With r2SCAN, we obtain for CaPrNi2O6 (space group Pmn21) a ρ of 6.18 g/cm^3, a ΔE vs. competing phases of 32 meV atom⁻¹ and a density of states at the Fermi energy of 0.16 per eV per atom.

Calculations on beta-molybdenum monoboride with r2SCAN yield a ρ of 8.60 g/cm^3, a ΔE vs. competing phases of 12 meV atom⁻¹, a cohesive energy (E_coh) of 6.41 eV per atom and a density of states at the Fermi energy of 0.43 per eV per atom. In the lab, it shows a density of 8.4 g/cm³ (β).

Calculations on diamond cubic silicon with r2SCAN+rVV10 yield a ρ of 2.32 g/cm^3, a ΔE vs. competing phases of 0 meV atom⁻¹ and a cohesive energy (E_coh) of 4.82 eV per atom. When it is measured, the density is 2.33 g/cm³ (diamond type) and the cohesive energy is 4.68 eV per atom (sublimation energy).

Calculations on Pd2Ti (space group I4/mmm) with r2SCAN yield a ρ of 9.48 g/cm^3, a ΔE vs. competing phases of -6 meV atom⁻¹, a cohesive energy (E_coh) of 4.94 eV per atom and a density of states at the Fermi energy of 0.65 per eV per atom.

Calculations on Sc2SrF8 (space group I-42m) with r2SCAN yield a ρ of 3.50 g/cm^3, a ΔE vs. competing phases of 38 meV atom⁻¹ and a cohesive energy (E_coh) of 5.76 eV per atom.

Calculations on cobalt digermanide (space group I4/mcm) with r2SCAN yield a ρ of 8.25 g/cm^3, a ΔE vs. competing phases of 130 meV atom⁻¹, a cohesive energy (E_coh) of 4.10 eV per atom and a density of states at the Fermi energy of 0.36 per eV per atom. In the lab, CoGe2 (face-centered orthorhombic) shows a density of 7.5 g/cm³.

Calculations on Cu4Sr3Ge4 (space group Immm) with r2SCAN yield a ρ of 5.84 g/cm^3, a ΔE vs. competing phases of 30 meV atom⁻¹, a cohesive energy (E_coh) of 3.75 eV per atom and a density of states at the Fermi energy of 0.40 per eV per atom.

With r2SCAN, we obtain for SnZrCu2 (space group P6_3/mmc) a ρ of 8.31 g/cm^3, a ΔE vs. competing phases of 15 meV atom⁻¹, a cohesive energy (E_coh) of 4.49 eV per atom and a density of states at the Fermi energy of 0.17 per eV per atom.